Within PET-MAD-S 1.6 (machine-learned potential), ordered In0.25Ga0.75P [P-4m2] is found to have a volume of 22 Å³/atom.
SnGe2SiO8 [Pmmm] ((001) in-plane biaxial strain of -1.5%) was studied in DFT (PBE) (remark: without LO-TO splitting), where its top optical phonon equals 892 cm-1.
Within r2SCAN meta-GGA, aluminum tantalate [P-4m2] (remark: doubtful: it includes the strain energy of another functional's geometry) is found to have an energy of formation of -3.0 eV/atom.
Within DFT (PBEsol), a nanosheet of ordered W0.5Mo0.5O3 (-1.2% uniaxial strain along the shortest lattice vector) (remark: doubtful) is found to have an electron affinity of 6.9 eV.